When NiMoB2 in Pnma is calculated with r²SCAN, for the best-conducting or the mean polarisation (remark: above a zero of ε1 at 0.54 eV that is too damped to count), the lowest plasmon energy (best-conducting or mean polarization) is 23.90 eV.
When CaBr2·2H2O in Pbcn is calculated with the Bethe-Salpeter equation (on r²SCAN's bands), the BSE binding energy of the lowest singlet exciton is 0.854 eV and the E(first non-dark singlet) − E(S_1) is 0.000 meV.
We ran r²SCAN+U+rVV10, with HSE06's ε∞ on Fe4Li8O11 in P1 and found that its ε(0) is 15.7.
We ran r²SCAN+rVV10, with independent particles on V6O11 in P-1 (gap: HSE06, wavelength: 193, period: 100, width: 30, height: 250) and found that its film refractive index at 193 nm is 2.15 and its k (film, λ = 193 nm) is 1.22.
When Cr7Mo in R-3m is calculated with DFT-r2SCAN, the shear modulus μ is 117 GPa and the elastic modulus (E) is 263 GPa.
In the lab, Bi4Si3O12 (I-43d) shows a density of 6.6 g/cm³ (eulytite, 298 K, specific gravity). When eulytine (bismuth orthosilicate) is calculated with DFT-r2SCAN, the density is 6.74 g cm⁻³, the energy relative to competing phases is -24 meV atom⁻¹ and the atomization energy per atom is 5.19 eV per atom.
When the (20-21) facet of Pd5La in P6/mmm is calculated with DFT-PBEsol, the E_vac − E_F is 4.23 eV.
When HoGaO3 in Pnma is calculated with DFT-r2SCAN, the density is 8.66 g cm⁻³ and the energy relative to competing phases is 27 meV atom⁻¹.
We ran r²SCAN+U on LiGdMo2O8 (lithium gadolinium double molybdate) in P2/c (remark: without LO-TO splitting) and found that its ω_max(Γ) is 931 cm-1.
When CoNd2S in R-3m is calculated with DFT-r2SCAN (remark: 4f moments left out), the maximum on-site magnetic moment is 1.35 μB, the μ_0M is 0.00 T, the Fermi-level spin polarization magnitude is 0.00 % and the energy change from FM to the most stable non-FM ordering is -82 meV per magnetic atom.
We ran Boltzmann equation in the hybrid HSE06 on triple perovskite barium cobalt tantalate (remark: without scattering by spins) and found that its κ_L,max/κ_L,min at 300 K (HSE06, BTE) is 1.24, its smallest principal value of the HSE06 BTE lattice thermal conductivity tensor at 300 K is 4.35 W/m-K and its κ_l,avg (HSE06, T = 300 K) is 5.03 W/m-K.
When Ba3TiS5 in I4/mcm is calculated with DFT-r2SCAN, the bulk modulus is 42 GPa.
We ran DFT-r2SCAN on Ba2TaN3 in C2/c and found that its absolute ratio of negative- to positive-Grüneisen mode contributions to thermal expansion at 300 K, calculated with r²SCAN is 0.00 %, its mean linear thermal expansion coefficient at 300 K within the full quasi-harmonic approximation (r2SCAN) is 11.1 ppm/°C and its thermoelastic relaxation strength Δ_TE (r²SCAN, T = 300 K) is 11.36 parts per thousand.
We ran DFT-r2SCAN on SrZnO2 in Pnma (remark: without LO-TO splitting) and found that its ω_max(Γ) is 652 cm-1.
When Cu3Ir in Pm-3m is calculated with DFT-r2SCAN, the formation energy from the elements is 0.10 eV per atom.
When RhRbP in P4/nmm is calculated with isotropic Eliashberg theory in r²SCAN, the T_c from the isotropic Eliashberg equations using r2SCAN with any SOC correction applied is 0.0 K.